First-principles data

* (100)-oriented BaO6Ru2Sr surface in I-42m, 5.6-Å-thick slab: PBEsol+DMFT maximum PM-phase persistent d-shell moment 1.381 Bohr magnetons, max. d-shell μ_inst 1.987 Bohr magnetons
* Au2Ti in I4/mmm, Mg replacing Au, x_Mg = 5.56%: PBEsol+DMFT maximum PM-phase persistent d-shell moment 0.471 Bohr magnetons, max. d-shell μ_inst 1.711 Bohr magnetons
* HfTa3Mn8 in P3m1, Co substituting for Mn (site 4 of 4), 12.5% Co: PBEsol+DMFT maximum PM-phase persistent d-shell moment 1.109 Bohr magnetons, max. d-shell μ_inst 2.316 Bohr magnetons
* CoCu2Ni in P-6m2: PBEsol+DMFT maximum PM-phase persistent d-shell moment 1.045 Bohr magnetons, max. d-shell μ_inst 1.657 Bohr magnetons, quasiparticle mass enhancement factor m*/mb 2.868
* Cu2MnS4Si in I-42m: PBEsol+DMFT maximum PM-phase persistent d-shell moment 4.769 Bohr magnetons, max. d-shell μ_inst 4.794 Bohr magnetons
* HfMnRu2Sc2 in I4/mmm: PBEsol+DMFT maximum PM-phase persistent d-shell moment 2.468 Bohr magnetons, max. d-shell μ_inst 2.902 Bohr magnetons
* Al6Au3Co in P3m1, Cd replacing Au (next to 7 Al), on 1 of 12 sublattice sites: PBEsol+DMFT maximum PM-phase persistent d-shell moment 0.078 Bohr magnetons, max. d-shell μ_inst 1.318 Bohr magnetons
* CoIn2NiSb2 in R3m: PBEsol+DMFT maximum PM-phase persistent d-shell moment 0.132 Bohr magnetons, max. d-shell μ_inst 1.351 Bohr magnetons, quasiparticle mass enhancement factor m*/mb 1.235